DFT results

Compound; Space group; System; Method; Remark; Result
Mo (molybdenum); Im-3m, #229; Ru-S pair (Ru on Mo's site and S on Mo's site), 108-site cell, d = 3.00 Å (sites 2.73 Å apart), no host neighbours in common; PBEsol on rescaled r2SCAN geometries; the same calculation in r2SCAN missed its lab check on indium's pairs in Cu and Ag; binding energy (positive if they attract) 0.326 eV
Ru; P63/mmc; B-N pair (interstitial B and interstitial N), 96-site supercell; DFT-r2SCAN; "not checked against measurements; may not be converged with the cell's size; may not be converged with the k-mesh"; binding energy (of the most stable configuration found, positive if they attract) 0.029 eV